Calculated properties

| Formula | Symmetry | System | Theory | Remark | Result |
|---|---|---|---|---|---|
| Pd2Se6Te | No. 162 | - | r2SCAN+rVV10 | - | exfoliation energy 27.1 meV/Å²; exfoliation energy 115 meV/atom; exfoliation energy without relaxing the layer 34.1 meV/Å²; layer ionisation energy 5.27 eV |
| cubic O3Y2 | - | O self-interstitial (O_i) | r2SCAN with HSE06 band edges | - | zero phonon line (electron capture at charge 0) 3.58 eV; relaxation energy (electron capture at charge 0) 3.77 eV |
| HfZrO4 | Pc | F on O's site next to Ga on Hf's site, an ordered alloy | HSE06 | - | metastable transition level above valence band (0/-1) 5.19 eV; metastable transition level below conduction band (0/-1) 0.39 eV |
| TmNiGe | Pnma | (101) surface, ending in Tm2NiGe over NiGe | r2SCAN | - | work function 3.2 eV |
| Ga2S4Te | No. 87 | substitutional O impurity at the S site (O_S), in the growth that favours it most | r2SCAN+rVV10 with HSE06 band edges | further charges may be stable | formation energy with Fermi level in mid gap 0.99 eV |
| AgBiF4 | No. 123 | Ag-on-Bi antisite (Ag_Bi) | r2SCAN with HSE06 band edges | further charges may be stable | zero phonon line (electron capture at charge -1) 1.84 eV; relaxation energy (electron capture at charge -1) 1.34 eV; mean phonon energy (electron capture at charge -1) 42 meV; lower bound on the Huang Rhys factor (electron capture at charge -1) 32.2; classical barrier to nonradiative capture (electron capture at charge -1) 0.05 eV |
| Al2BaO7Sb2 | No. 155 | substitutional K impurity at the Ba site (K_Ba) | r2SCAN with HSE06 band edges | further charges may be stable | unpaired electrons (charge 0) 1; unpaired electrons (charge -1) 0.00 |
| bixbyite In2O3 | Ia-3 | C on O's site next to a vacancy of O | r2SCAN | C_O–v_O(+6) may not be converged | metastable transition level above valence band (+7/+6) -0.14 eV; metastable transition level above valence band (+6/+5) 0.65 eV |
| Ag3S2Se2Sn | No. 5 | (001) slab, terminated by half a layer of Ag over Se | r2SCAN+rVV10 | - | outer atoms move out from slab middle (Ag) -1.11 Å |
| Hg0.629Mg0.371Te | F-43m | random alloy | r2SCAN+rVV10 | - | mixing energy 11.7 meV/atom; interaction parameter 0.100 eV per shared site; density 6.37 g/cm³; volume above Vegard's law -0.1 % |
| Al6Ge5 | No. 167 | (01-12) slab, terminated by Al over Ge | r2SCAN | - | surface energy 0.7 J/m2 |
| MgS2Zn | No. 156 | (11-20) slab, terminated by MgS2Zn over MgS2Zn | r2SCAN | - | surface energy 0.5 J/m2 |